DFT results

Crystal & Symmetry & Case & Theory & Result \\
\hline
Ge2TeSe & - & sheet, +2% uniaxial strain along a shortest lattice vector & PET-OMat-S (machine-learned potential) & strain-induced change in total energy 1.504 meV/atom; σ$_{2D}$ (uniaxial, tensile positive) 0.495 N/m \\
cubic perovskite cesium lead trifluoride & - & ε$_{biax}$ = +1.5% in the (001) plane & PBE+D3 & strain-induced change in total energy 3.012 meV/atom; half-trace of the in-plane stress tensor (compression negative) 1.339 GPa \\
CuMgSe$_{2}$ & P3m1 & sheared by +1.5% between the [11$\bar{2}$0] and [0001] axes & PET-MAD-S 1.6 (machine-learned potential) & strain-induced change in total energy 0.263 meV/atom; shearing stress (τ) 0.213 GPa \\
ordered Mg$_{0.25}$Zn$_{0.75}$O & P3m1 & ε$_{biax}$ = -0.5% in the (10$\bar{1}$0) plane & rigid-ion Morse (force field) & strain-induced change in total energy 0.263 meV/atom; half-trace of the in-plane stress tensor (compression negative) -0.716 GPa \\
antimony sulfide iodide & Pnma & +2.25% [001] uniaxial strain, lateral dimensions fixed & PET-OMAD-S+D3(BJ) (machine-learned potential) & strain-induced change in total energy 1.548 meV/atom; stress along the uniaxial loading direction (positive for tension) 0.812 GPa \\
ScLaS$_{3}$ & Pnma & ε$_{biax}$ = -0.75% in the (010) plane & PET-MAD-S 1.6 (machine-learned potential) & strain-induced change in total energy 1.113 meV/atom; half-trace of the in-plane stress tensor (compression negative) -1.046 GPa \\
TiTaAl4 & Imma & +3% uniaxial strain along [010] & MACE-MPA-0 (machine-learned potential) & strain-induced change in total energy 5.002 meV/atom; stress along the uniaxial loading direction (positive for tension) 3.409 GPa \\
carbon & - & 2D form, isotropic in-plane strain of +4.8% & LCBOP (force field) & strain-induced change in total energy 126.3 meV/atom; mean normal membrane stress (tension positive) 13.96 N/m \\
InAgRb$_{2}$Cl$_{6}$ double perovskite & Fm$\bar{3}$m & ε$_{biax}$ = -1.5% in the (001) plane & PBEsol & strain-induced change in total energy 2.644 meV/atom; half-trace of the in-plane stress tensor (compression negative) -1.002 GPa \\
AlGa$_{2}$InO$_{6}$ & R3 & -0.5% uniaxial strain parallel to [1$\bar{1}$00] & r2SCAN & strain-induced change in total energy 0.239 meV/atom; stress along the uniaxial loading direction (positive for tension) -1.389 GPa \\
HfWO4 & Pc & +1.2% shear strain between [001] and [010] & SevenNet-0 (machine-learned potential) & strain-induced change in total energy 0.129 meV/atom; shearing stress (τ) 0.349 GPa \\
GST-225 & Cm & ε$_{biax}$ = +1% in the (001) plane & CHGNet 0.3.0 (machine-learned potential) & strain-induced change in total energy 0.447 meV/atom; half-trace of the in-plane stress tensor (compression negative) 0.246 GPa \\
titania (anatase) & - & -0.75% uniaxial strain parallel to [001] & GFN1-xTB (tight binding) & strain-induced change in total energy 0.126 meV/atom; stress along the uniaxial loading direction (positive for tension) -0.540 GPa \\
NbTaO$_{5}$ & Pm & +2% uniaxial strain parallel to [100] & PBEsol & strain-induced change in total energy 3.757 meV/atom; stress along the uniaxial loading direction (positive for tension) 4.442 GPa \\
ScAlN2 & C2/m & -1% uniaxial strain along [001] & PBE & strain-induced change in total energy 1.117 meV/atom; stress along the uniaxial loading direction (positive for tension) -3.624 GPa \\
GeSe & - & sheet, +4.8% uniaxial strain along a shortest lattice vector & LDA & strain-induced change in total energy 12.14 meV/atom; σ$_{2D}$ (uniaxial, tensile positive) 2.010 N/m \\
ordered Si$_{0.5}$Sn$_{0.5}$ & Pmma & ε$_{biax}$ = -2.4% in the (001) plane & LDA & strain-induced change in total energy 9.838 meV/atom; half-trace of the in-plane stress tensor (compression negative) -2.783 GPa \\
Zn$_{2}$Cd$_{4}$S$_{3}$Se$_{3}$ & P3m1 & ε$_{biax}$ = +0.75% in the (0001) plane & PBE & strain-induced change in total energy 0.591 meV/atom; half-trace of the in-plane stress tensor (compression negative) 0.657 GPa \\
Ga$_{2}$AsBi & P$\bar{4}$m2 & -2.25% (110) biaxial strain, out-of-plane dimension fixed & AM05 & strain-induced change in total energy 10.18 meV/atom; half-trace of the in-plane stress tensor (compression negative) -2.810 GPa \\
ordered Hf$_{0.25}$Zr$_{0.75}$O$_{2}$ & P$\bar{4}$m2 & sheared by +2.25% between the [001] and [110] axes & PBE & strain-induced change in total energy 0.043 meV/atom; shearing stress (τ) 0.172 GPa \\
MoCoAl10 & R-3 & +0.8% biaxial strain in the (0001) plane & PET-OMat-S (machine-learned potential) & strain-induced change in total energy 1.131 meV/atom; half-trace of the in-plane stress tensor (compression negative) 1.454 GPa \\
cubic zinc(II) sulfide & - & -1% uniaxial strain parallel to [111] & LDA & strain-induced change in total energy 0.915 meV/atom \\
Ga$_{4}$PAs$_{2}$Sb & Amm2 & +1% uniaxial strain parallel to [010] & GFN1-xTB (tight binding) & strain-induced change in total energy 0.608 meV/atom; stress along the uniaxial loading direction (positive for tension) 0.774 GPa \\
ordered Si$_{0.5}$Ge$_{0.25}$Sn$_{0.25}$ & P$\bar{4}$m2 & -3% uniaxial strain parallel to [001] & PBEsol & strain-induced change in total energy 5.800 meV/atom; stress along the uniaxial loading direction (positive for tension) -2.429 GPa \\
ordered ZnSe$_{0.5}$Te$_{0.5}$ & P3m1 & +1% uniaxial strain parallel to [0001] & SevenNet-l3i5 (machine-learned potential) & strain-induced change in total energy 0.671 meV/atom; stress along the uniaxial loading direction (positive for tension) 0.802 GPa \\
Se2S & C2 & -1% biaxial strain in the (001) plane & PBE+D3(BJ) & strain-induced change in total energy 0.460 meV/atom; half-trace of the in-plane stress tensor (compression negative) -0.256 GPa \\
TlSe-type In$_{0.5}$Ga$_{0.5}$Se & - & ε$_{biax}$ = -0.75% in the (110) plane & PET-OMat-S (machine-learned potential) & strain-induced change in total energy 0.505 meV/atom; half-trace of the in-plane stress tensor (compression negative) -0.427 GPa \\
Fe$_{6}$LiGe$_{4}$ & R$\bar{3}$m & ε$_{biax}$ = +1.5% in the (0001) plane & PET-OMat-S (machine-learned potential) & strain-induced change in total energy 5.075 meV/atom; half-trace of the in-plane stress tensor (compression negative) 4.035 GPa \\
In3AlP4 & P-43m & +2.4% biaxial strain in the (001) plane & SevenNet-0 (machine-learned potential) & strain-induced change in total energy 8.156 meV/atom; half-trace of the in-plane stress tensor (compression negative) 2.139 GPa \\
ordered CdS$_{0.125}$Se$_{0.875}$ & Pm & sheared by +3% between the [100] and [010] axes & Stillinger-Weber (force field) & strain-induced change in total energy 2.410 meV/atom; shearing stress (τ) 0.943 GPa \\
ordered Si$_{0.5}$Ge$_{0.5}$ & P2$_{1}$/m & ε$_{biax}$ = +2.4% in the (001) plane & PBE & strain-induced change in total energy 13.32 meV/atom; half-trace of the in-plane stress tensor (compression negative) 3.893 GPa \\
PdPtF$_{8}$ & C2 & +0.5% uniaxial strain parallel to [100] & PBE & strain-induced change in total energy -0.013 meV/atom; stress along the uniaxial loading direction (positive for tension) 0.151 GPa \\